| formula | space group | method | G_VRH [GPa] | polycrystalline Young's modulus (Hill) [GPa] | frequency of the highest optical mode at Γ in the computed cell [cm⁻¹] | ΔH_mix relative to InNbO4 (P2/c) and ScNbO4 (P2/c) [meV atom⁻¹] | ν (Hill average) | isotropic aggregate VP [km/s] |
|---|---|---|---|---|---|---|---|---|
| monoclinic Nb2InScO8 | P2, monoclinic | PBEsol | 64.43 | 171.9 | 798.9 | 4.466 | 0.334 | 6.827 |